La2Ni4CuSi3 (P-4m2), -0.5% biaxial strain in the (110) plane by DFT-r2SCAN => ε$_{zz}$ (z normal to the (110) plane) 0.758 %
famatinite-type Cu$_{3}$SbSe$_{4}$, (110)-plane biaxial strain: -0.75% by DFT-r2SCAN => ε$_{zz}$ (z normal to the (110) plane) 0.708 %
Ba2HfO4 (I4/mmm), -1% biaxial strain in the (110) plane by DFT-PBEsol => ε$_{zz}$ (z normal to the (110) plane) 0.742 %
Fe$_{7}$Pd$_{9}$ (I4/mmm, tetragonal), (110)-plane biaxial strain: -0.5% by DFT-PBEsol (remark: not the ground state) => ε$_{zz}$ (z normal to the (110) plane) 0.499 %